Calculated properties

With DFT (r2SCAN), we obtain for a Ga atom (neighbours O at 1.82, 1.82, 1.90 and 1.95 Å; nearest metal Ga at 2.79 Å; 1.64 Å from the defect) at an O vacancy (charge +2; the missing O was bonded to 2 In, 1 Ga and 1 Zn; nearest metals Ga at 1.6 Å, Zn at 1.9 Å, In at 2.5 Å, In at 2.7 Å and In at 3.3 Å) in a-InGaZnO (In:Ga:Zn = 2:1:2) (remark: such values missed their lab check; a learned potential made the glass; includes a lasting rearrangement of the glass) a ⁷¹Ga C_Q of -19.7 MHz and an asymmetry ηQ of the quadrupole coupling tensor of 0.78. With DFT (r2SCAN), we obtain for a Ga atom (bonded to 4 O; 3.68 Å from the defect) at an O vacancy holding one H (charge -1; as H on metal; the missing O was bonded to 2 In, 1 Ga and 1 Zn; nearest metals In at 1.7 Å, Ga at 2.0 Å, In at 2.4 Å, Zn at 2.7 Å and Zn at 3.4 Å) in amorphous InGaZnO4 of low density (4.75 g/cm³) (remark: such values missed their lab check; a learned potential made the glass; it may ionize in a larger cell; metals trap two of the electrons, and in HSE06 such forms are almost never as stable as charge +1) a ⁷¹Ga C_Q of 21.8 MHz and an asymmetry ηQ of the quadrupole coupling tensor of 0.39. Calculations on a Ga atom (bonded to 4 O; 2.40 Å from the defect) at interstitial H (charge +1; as a hydroxyl; nearest metals Ga at 2.4 Å, Ga at 2.4 Å, Ga at 2.6 Å, Ga at 2.9 Å and Ga at 2.9 Å) in Ga-Zn-O in the amorphous phase (Ga:Zn at. ratio 2:1) with DFT (r2SCAN) (remark: such values missed their lab check; a learned potential made the glass; includes a lasting rearrangement of the glass) yield a ⁷¹Ga C_Q of -24.7 MHz and an asymmetry ηQ of the quadrupole coupling tensor of 0.42. With r2SCAN with semicore states, we obtain for a Ga atom (bonded to 4 O at 1.83 to 1.91 Å) in Ga-Zn-O in the amorphous phase (Ga:Zn at. ratio 5:1) (defect-free, melt-quenched sample 3) (remark: such values missed their lab check; a learned potential made the glass) a ⁷¹Ga C_Q of 22.1 MHz. Calculations on a Ga atom (bonded to 5 O; 2.62 Å from the defect) at an O vacancy (charge +2; the missing O was bonded to 2 In, 1 Ga and 1 Zn; nearest metals In at 2.4 Å, In at 2.5 Å, Ga at 2.6 Å, Zn at 2.9 Å and Zn at 3.0 Å) in a-InGaZnO (In:Ga:Zn = 3:2:1) with LAK on r2SCAN geometries (remark: such values missed their lab check; a learned potential made the glass) yield a ⁷¹Ga C_Q of -14.6 MHz. With HSE06 on r2SCAN geometries, we obtain for a Ga atom (bonded to 5 O; 2.49 Å from the defect) at an O vacancy with one H 2.8 Å away (charge -1; as H on metal; the missing O was bonded to 2 In, 1 Ga and 1 Zn; the metals nearest to the vacant site are In at 1.5 Å, In at 2.1 Å, Zn at 2.2 Å, Ga at 2.2 Å and Ga at 3.4 Å) in amorphous In-Ga-Zn oxide (In:Ga:Zn = 3:1:2) (remark: such values missed their lab check; a learned potential made the glass; metals trap two of the electrons, and in HSE06 such forms are almost never as stable as charge +1) a ⁷¹Ga C_Q of -24.4 MHz. With HSE06 on r2SCAN geometries, we obtain for a Ga atom (neighbours O at 1.84, 1.86, 1.97 and 2.06 Å; H at 1.66 Å; nearest metal In at 3.20 Å; 1.66 Å from the defect) at an O vacancy with one H 3.9 Å away (charge -1; as H on metal; the missing O was bonded to 1 In, 2 Ga and 1 Zn; the metals nearest to the vacant site are Ga at 1.8 Å, In at 2.0 Å, In at 2.2 Å, Zn at 2.5 Å and In at 3.2 Å) in a-InGaZnO (In:Ga:Zn = 1:2:1) (remark: such values missed their lab check; a learned potential made the glass; the structure isn't a minimum in HSE06; metals trap two of the electrons, and in HSE06 such forms are almost never as stable as charge +1; the sign means little, as η is near 1) a ⁷¹Ga C_Q of 19.8 MHz and an asymmetry ηQ of the quadrupole coupling tensor of 0.92. Calculations on a Ga atom (bonded to 4 O; 3.10 Å from the defect) at interstitial H (charge -1; as a hydroxyl; nearest metals Ga at 2.3 Å, Zn at 2.4 Å, Zn at 2.7 Å, In at 2.8 Å and Ga at 2.8 Å) in amorphous In-Ga-Zn oxide (In:Ga:Zn = 1:3:2) with DFT (r2SCAN) (remark: such values missed their lab check; a learned potential made the glass; metals trap two of the electrons, and in HSE06 such forms are almost never as stable as charge +1; includes a lasting rearrangement of the glass) yield a ⁷¹Ga C_Q of 11.5 MHz and an asymmetry ηQ of the quadrupole coupling tensor of 0.84. With LAK on r2SCAN geometries, we obtain for a Ga atom (bonded to 4 O at 1.84 to 1.92 Å) in a-Ga₂O₃ (defect-free, melt-quenched sample 7) (remark: such values missed their lab check; a learned potential made the glass) a ⁷¹Ga C_Q of -20.4 MHz. Calculations on a Ga atom (bonded to 4 O; 3.18 Å from the defect) at an O vacancy (charge 0; the missing O was bonded to 2 Ga and 1 Zn; nearest metals Zn at 1.3 Å, Ga at 1.5 Å, Ga at 2.9 Å, Ga at 3.2 Å and Ga at 3.3 Å) in a-InGaZnO (In:Ga:Zn = 1:4:1) with HSE06 on r2SCAN geometries (remark: such values missed their lab check; a learned potential made the glass) yield a ⁷¹Ga C_Q of 11.5 MHz. Calculations on a Ga atom (bonded to 4 O; 3.54 Å from the defect) at an O vacancy (charge +2; the missing O was bonded to 2 Ga and 1 Zn; nearest metals Ga at 2.0 Å, Zn at 2.1 Å, Zn at 2.7 Å, Ga at 3.2 Å and Ga at 3.2 Å) in amorphous In-Ga-Zn oxide (In:Ga:Zn = 2:3:1) with HSE06 on r2SCAN geometries (remark: such values missed their lab check; a learned potential made the glass; includes a lasting rearrangement of the glass) yield a ⁷¹Ga C_Q of 19.9 MHz. With LAK on r2SCAN geometries, we obtain for a Ga atom (bonded to 4 O; 2.95 Å from the defect) at an O vacancy with one H 2.6 Å away (charge -1; as H on metal; the missing O was bonded to 3 In; the metals nearest to the vacant site are In at 1.6 Å, In at 2.2 Å, In at 2.5 Å, In at 2.8 Å and Ga at 3.0 Å) in In-Ga-O in the amorphous phase (In:Ga at. ratio 3:1) (remark: such values missed their lab check; a learned potential made the glass; it may ionize in a larger cell; metals trap two of the electrons, and in HSE06 such forms are almost never as stable as charge +1; the sign means little, as η is near 1) a ⁷¹Ga C_Q of 8.8 MHz.